PBEsol gives the band of the bend of OH bonded to Ga and Si (one mode per cell) at the reacting site after the step O-SiMe3* + GaMe3 → O-GaMe2* + SiMe4 (earlier: SiMe3(NMe2) binds at O-H and loses NMe2 as HNMe2) on OH-terminated α-cristobalite SiO2(101) with 4.9 single Si-OH groups per nm² (simulation cell of 1.6 nm²) (remark: not checked against measurements; the product may have lower forms; rough, from few k-points) an in-plane IR intensity per cell (x + y) of 79 km/mol.
PBEsol gives the band of the antisymmetric Si-N stretch of N bonded to Hf and two Si (one mode per cell) at the reacting site before the step N-HfCl(NH2)2* + NH3 → N-Hf(NH2)3* + HCl (earlier: HfCl4 binds at N-H and loses Cl as HCl, then NH3 replaces the grafted group's Cl with NH2, releasing HCl (twice)) on β-phase Si3N4 (0001) surface with areal densities of 6.0 NH2/nm² and 6.0 NH/nm² (simulation cell of 1.5 nm²) (remark: not checked against measurements; rough, from few k-points) an in-plane IR intensity per cell (x + y) of 860 km/mol.
PBEsol gives the band of the bend of GeH bonded to three Si (2 modes per cell) at the reacting site before the step O-H* + HfCl4 → O-HfCl3* + HCl on Si0.5Ge0.5(100) in which the dimer Si carries OH and the dimer Ge carries H, alternating sides along the row (simulation cell of 1.2 nm²) (remark: not checked against measurements; one random arrangement of the alloy; rough, from few k-points) an in-plane IR intensity per cell (x + y) of 710 km/mol.
PBEsol predicts that the band of the C-H stretch of CH bonded to two C and Mo (one mode per cell) at the reacting site after the step RuCp2 → Ru(C5H5)* + C5H5* on pristine Mo(110) slab (simulation cell of 1.1 nm²) (remark: not checked against measurements; the product may have lower forms) has an infrared band strength per cell for out-of-plane polarisation of 0.1 km/mol.
r2SCAN+rVV10 predicts that the band of the twist of NH2 bonded to two Hf (mixed with the wag of NH2 bonded to two Hf; one mode per cell) at the reacting site before the step N-H* + SiMe3(NMe2) → N-SiMe3* + HNMe2 on monoclinic HfO2(001) surface after amination, with 3.8 bridging NH2 per nm² and 3.8 bridging OH per nm² (simulation cell of 1.1 nm²) (remark: not checked against measurements; less sure, as it couples to atoms that were held) has an infrared band strength per cell for out-of-plane polarisation of 0.2 km/mol.
PBEsol predicts that the band of the bend of NH bonded to three Al (the lower in wavenumber of 2 such; one mode per cell) at the reacting site after the step O-H* + HfCl4 → O-HfCl3* + HCl on (OH + H)/AlN(10-10) at full coverage (one OH atop each surface Al, one H atop each surface N) (simulation cell of 0.9 nm²) (remark: not checked against measurements; the product may have lower forms; rough, from few k-points) has an in-plane IR intensity per cell (x + y) of 460 km/mol.
PBEsol gives the band of the antisymmetric stretch of H bonded to Ge and Si (one mode per cell) at the reacting site after the step Ge2H6(g) → Ge2H5* + H* (at the two atoms of one dimer (bare Ge and bare Ge)) on adsorbate-free Si(001)-(2x1) (simulation cell of 2.4 nm²) (remark: not checked against measurements; the product may have lower forms) an infrared band strength per cell for out-of-plane polarisation of 98 km/mol.
PBEsol gives the band of the umbrella of CH3 bonded to Ir (one mode per cell) at the reacting site before the step Me* → CH2* + H* (earlier: Me is adsorbed alone) on pristine Ir(111) slab (simulation cell of 1.0 nm²) (remark: not checked against measurements) an infrared band strength per cell for out-of-plane polarisation of 0.8 km/mol.